{"compound": "GeBiF5", "space_group": "C2/c", "method": "vdW-DF3-opt1", "computed smallest direct gap [eV]": 3.040}
{"compound": "Hf2SnVO8", "space_group": "Cmm2", "method": "DFT (PBEsol)", "volume [Å³ per atom]": 11.7}
{"compound": "ZrSnPt6", "space_group": "Fm-3m", "method": "DFT (PBEsol)", "density of states within about 0.4 eV of the Fermi level [states/eV per atom]": 0.279, "shear modulus (Hill average) [GPa]": 89.76, "Young's modulus (Hill average) [GPa]": 239.5, "highest zone-centre vibration of the computed cell [cm⁻¹]": 183.2, "energy of mixing from ZrPt3 and SnPt3 in the Pm-3m structure [meV/atom]": 31.49, "Poisson's ratio (Hill average)": 0.334}
{"compound": "Bi3SbS3Te3", "space_group": "Pm", "method": "DFT (r2SCAN)", "computed band gap [eV]": 0.65}
{"compound": "InGa4AlP6", "space_group": "P3m1", "method": "DFT (PBEsol)", "remark": "doubtful", "mean electron effective mass [electron masses]": 0.20}
{"compound": "2-MnP4", "system": "-1% biaxial strain in the (010) plane", "method": "MACE-MPA-0+D3(BJ) (machine-learned potential)", "lowest optical phonon at the zone centre (negative if imaginary) [cm⁻¹]": 101.8}
{"compound": "CdZn2SeS2", "space_group": "Cc", "method": "hybrid DFT (HSE06)", "mean distance from Se to its 4 nearest neighbours [Å]": 2.509, "mean distance from S to its 4 nearest neighbours [Å]": 2.430}
{"compound": "rock-salt MgSe", "space_group": "Fm-3m", "method": "WC", "volume [Å³ per atom]": 20.3}